Calculated properties

Formula; Symmetry; Case; Theory; Remark; Result; expt.
Ti2Co3Rh3; R-3m; -; RPA@r2SCAN; -; formation energy from the elements -0.38 eV per atom; -
tetragonal K2 O6 Po1 Zr1; #123; P4/mmm order with 33% unlike pairs; DFT (PBEsol); -; volume per atom 14.4 A^3/atom; -
cubic Os2 Sc1; #227; on the lattice of NpOs2; DFT (r2SCAN); -; bulk modulus K 175 GPa; -
hexagonal As1 K1 Rb2; #194; -0.5% biaxial strain in the (0001) plane; hybrid DFT (HSE06); -; ε_⊥ (normal to the (0001) plane) 0.240 %; -
hexagonal F1 S1 Y1; #194; -; DFT (r2SCAN); -; electron band mass 0.70 m0; -
tetragonal Ag5 Sr1 Y4; #123; -; N12; -; volume per atom 24.4 A^3/atom; -
tetragonal Co2 Ni1 W1; #123; -; DFT (LDA); -; formation energy from the elements -0.13 eV per atom; -
Nb5Ni; P4/mmm; -; PET-OMat-S (machine-learned potential); -; "elastic stiffness c44 17.10 GPa; isotropic Poisson ratio (VRH) 0.438; isotropic aggregate V_P 4.927 km s⁻¹; S-wave velocity of the polycrystalline material 1.632 km s⁻¹; θ_D^el 214.6 K"; -
Ti6CrNi5; Cmmm; -; MACE-MPA-0 (machine-learned potential); -; volume per atom 13.7 A^3/atom; -
hexagonal Ni1 Ru7; #187; -0.5% biaxial strain in the (10-10) plane; DFT (PBEsol); -; "DOS within ~0.2 eV of E_F 1.094 states/eV per atom; strain energy E_s 1.456 meV atom⁻¹; ⟨σ_∥⟩ (tension positive) -3.295 GPa"; -
tetragonal Ir5 Sc4 Y1; #123; -; vdW-DF-cx; doubtful: it includes the strain energy of another functional's geometry; formation energy from the elements -1.01 eV per atom; -
tetragonal Ge1 O4 Pb2; #139; at 16 GPa; hybrid DFT (HSE06); -; "calculated minimum vertical band gap 3.063 eV; hole eff. mass (directional harmonic avg.) 0.551 m0"; -
La4PdPS2; P2/m; -; GAM; -; DOS within ~0.2 eV of E_F 0.911 states/eV per atom; -
orthorhombic Cu3 Ni2; #71; -1% biaxial strain in the (100) plane; DFT (PBEsol); doubtful; electron spin polarization in an energy window around E_F -20.86 %; -
tetragonal Si1 Zr2; #140; -1.2% uniaxial strain along [110]; hybrid DFT (HSE06); -; calculated band gap 0.00 eV; unstrained Si1 Zr2 (tetragonal, I4/mcm): band gap 0 eV (metallic, no gap)
tetragonal Na2 Se4 Sn1 Zn1; #121; -; revTPSS; -; volume per atom 23.5 A^3/atom; -
CoCu5; Cmmm; at 5 GPa; DFT (PBEsol); -; volume per atom 10.9 A^3/atom; -
Ge2Si2C; Imm2; at 8 GPa; DFT (r2SCAN); -; DOS within ~0.2 eV of E_F 0.072 states/eV per atom; -
orthorhombic ordered MgSb₀.₅As₁.₅; #36; at 2 GPa; mTASK; -; calculated minimum vertical band gap 1.773 eV; -
orthorhombic In2 N6 Sc3 Y1; #38; -1.2% biaxial strain in the (001) plane; DFT (r2SCAN); -; volume per atom 12.3 A^3/atom; -
hexagonal WO₃; #191; +1% biaxial strain in the (11-20) plane; DFT (r2SCAN); doubtful; hole eff. mass (directional harmonic avg.) 1.851 m0; -
KNaSrCaCl6; R3; -; rMS-RPBEl; doubtful; hole eff. mass (directional harmonic avg.) 2.834 m0; -
rhombohedral Al3 Cu4; #146; -; optPBE-vdW; doubtful: it includes the strain energy of another functional's geometry; ΔE relative to Immm 30.31 meV atom⁻¹; -
rhombohedral Ni5 Pd1 Se2 Te6; #160; at 2 GPa; DFT (r2SCAN); -; volume per atom 20.7 A^3/atom; -